Formula  Space group  System  Functional  Result  experimental value
KAlSiS4  P422, tetragonal  -  DFT-HSE06  computed least direct gap 4.60 eV  -
Zr3Pd2CuAl3  P-62m, hexagonal  -  DFT-r2SCAN  volume 17 Å³/atom  -
Ta5Ir2B12  R3m, rhombohedral  -  DFT-PBE  density 12.66 g/cm³; energy above competing phases 23 meV/atom; cohesive energy 7.40 eV/atom; states at Fermi level 0.26 per eV per atom  -
orthorhombic β-lithium metaaluminate  -  -  G0W0@r²SCAN  excess of the least direct gap over the band gap by G0W0 from r2SCAN 0.22 eV  -
LiB3  R-3m, rhombohedral  -  DFT-r2SCAN  shear modulus 79 GPa; Young's modulus 197 GPa  -
thiospinel copper cobalt sulfide  -  -  DFT-r2SCAN  density 4.91 g/cm³; energy above competing phases -41 meV/atom; cohesive energy 4.11 eV/atom; states at Fermi level 0.58 per eV per atom  density 4.65 g/cm³ (carrollite (spinel))
lithium yttrium bromide (Li3YBr6)  C2/m, monoclinic  -  DFT-HSE06  computed least direct gap 5.29 eV  -
AgS4  C2, monoclinic  -  DFT-PBE  volume 29 Å³/atom  -
CdCoF6  R-3  -  r²SCAN+U  energy to give off F2 0.57 eV per molecule; mass that the first step gives off as F2 6.7 %  -
LiYSiSe4  P21  start: r²SCAN  G0W0@r²SCAN  least direct gap by G0W0 from r2SCAN 3.76 eV; excess of the least direct gap over the band gap by G0W0 from r2SCAN 0.12 eV  -
Sr3Mg2Cu2P4  P-3m1, trigonal  -  DFT-r2SCAN  electronic permittivity by r2SCAN 8.81  -
Sr2Ni3O6  R-3c, rhombohedral  -  r²SCAN+U  volume 12 Å³/atom  -